First-principles data

We ran HISS on interstitial H in diamond cubic Si (Fd-3m) (net spin 0 μB at charge +1 and 1 μB at charge 0) (remark: one charge is never the lowest (negative U); from an extrapolated curve; such barriers missed their lab check, and real ones can be far lower) and found that its Eb,n (classical, CC diagram, q = +1 before capture) is 0.13 eV.

When N_{i} in α-quartz silica (P3_221) (total magnetization (μB): 0 for q = +1, 1 for q = 0) is calculated with r2SCAN meta-GGA (remark: such barriers missed their lab check, and real ones can be far lower), the height of the crossing point above the initial-state minimum in the configuration coordinate diagram, hole capture at q = 0 is 0.01 eV and the Marcus activation energy for hole capture by the defect in charge state 0 is 0.00 eV.

When Sc_{Si} in 4H-silicon carbide (P6_3mc) (at a cubic (k) Si lattice site, total spin moment 1 μB in the 0 charge state and 0 μB in the -1 charge state) is calculated with HISS (remark: from an extrapolated curve; such barriers missed their lab check, and real ones can be far lower), the height of the crossing point above the initial-state minimum in the configuration coordinate diagram, hole capture at q = -1 is 0.03 eV.

We ran HSE06 hybrid DFT on interstitial Mo in monoclinic HfO2 (P21/c) (net spin 0 μB at charge 0 and 1 μB at charge -1, in a metastable form at charge 0) (remark: a lower electronic state was found; the carrier changes its orbital on the way; from an extrapolated curve; such barriers missed their lab check, and real ones can be far lower) and found that its Eb,n (classical, CC diagram, q = 0 before capture) is 0.07 eV.